InMe3 adsorbed on bare α-Al2O3(1-102), coverage 0.82 per nm², intact by r2SCAN+rVV10 => slab deformation energy 0.65 eV, E$_{def}$(adsorbate) 1.03 eV, adsorbate-slab interaction energy, excluding deformation energies -3.52 eV, dispersion component of the adsorption energy from the nonlocal correlation functional -0.49 eV
O2 adsorbed on bare Cu(110), coverage 0.93 per nm², intact by r2SCAN+rVV10 (remark: at best metastable, as a reacted form is lower in r2SCAN+rVV10) => slab deformation energy 0.18 eV, E$_{def}$(adsorbate) 2.18 eV, adsorbate-slab interaction energy, excluding deformation energies -4.28 eV, dispersion component of the adsorption energy from the nonlocal correlation functional -0.17 eV, zero-point vibrational energy difference upon adsorption 0.02 eV, ω$_{max}$ of the adsorbate (harmonic) 463 cm^-1
SiMe3(NMe2) adsorbed on hydroxylated MgO(111), with 13.1 bridging OH per nm², coverage 1.09 per nm², intact by r2SCAN+rVV10 => slab deformation energy 0.03 eV, E$_{def}$(adsorbate) 0.01 eV, adsorbate-slab interaction energy, excluding deformation energies -0.66 eV, dispersion component of the adsorption energy from the nonlocal correlation functional -0.40 eV
iPrOH adsorbed on bare wurtzite ZnO(10-10), coverage 0.75 per nm², intact by r2SCAN+rVV10 => slab deformation energy 0.25 eV, E$_{def}$(adsorbate) 0.13 eV, adsorbate-slab interaction energy, excluding deformation energies -2.02 eV, dispersion component of the adsorption energy from the nonlocal correlation functional -0.30 eV
Ru(EtCp)2 adsorbed on fluorinated bixbyite Y2O3(111), with 3.1 bridging F per nm², coverage 0.52 per nm², intact by r2SCAN+rVV10 => slab deformation energy 0.11 eV, E$_{def}$(adsorbate) 0.07 eV, adsorbate-slab interaction energy, excluding deformation energies -1.50 eV, dispersion component of the adsorption energy from the nonlocal correlation functional -0.65 eV
ZrCl4 adsorbed on GaAs(100)-(2×2), ending in As-S pairs, coverage 0.78 per nm², intact by r2SCAN+rVV10 => slab deformation energy 0.04 eV, E$_{def}$(adsorbate) 0.33 eV, adsorbate-slab interaction energy, excluding deformation energies -1.29 eV, dispersion component of the adsorption energy from the nonlocal correlation functional -0.45 eV, zero-point vibrational energy difference upon adsorption 0.01 eV, ω$_{max}$ of the adsorbate (harmonic) 406 cm^-1
SiMe3(NHSiMe3) adsorbed on chlorinated monoclinic HfO2(-111), with 2.3 terminal Cl and 6.9 bridging Cl per nm², coverage 0.76 per nm², intact by r2SCAN+rVV10 => slab deformation energy 0.01 eV, E$_{def}$(adsorbate) 0.05 eV, adsorbate-slab interaction energy, excluding deformation energies -0.62 eV, dispersion component of the adsorption energy from the nonlocal correlation functional -0.48 eV
Ti(NMe2)4 adsorbed on bare rutile TiO2(110), coverage 0.87 per nm², intact by r2SCAN+rVV10 (remark: partly dissociated, with a bond stretched by over 18%; at best metastable, as a reacted form is lower in r2SCAN+rVV10) => slab deformation energy 1.46 eV, E$_{def}$(adsorbate) 2.15 eV, adsorbate-slab interaction energy, excluding deformation energies -5.05 eV, dispersion component of the adsorption energy from the nonlocal correlation functional -0.95 eV